Calculated properties

compound  system  method  remark  quadrupole coupling constant C_Q of ¹¹⁵In [MHz]  EFG asymmetry parameter η
low-density amorphous structure of InGaZnO$_{4}$ at 5.53 grams per cubic centimetre  In atom (with a share of the trapped electrons; neighbours O at 2.10, 2.17, 2.23 and 2.36 Å; nearest metal In at 2.80 Å; 4.63 Å from the defect) at interstitial H (charge -1; as a hydroxyl; nearest metals Ga at 2.4 Å, In at 2.6 Å, In at 2.8 Å, Ga at 2.8 Å and In at 2.8 Å)  r2SCAN  such values missed their lab check, which had only other elements; a learned potential made the glass; the structure isn't a minimum in HSE06; metals trap two of the electrons, and in HSE06 such forms are almost never as stable as charge +1; includes a lasting rearrangement of the glass; the sign means little, as η is near 1  -237  0.92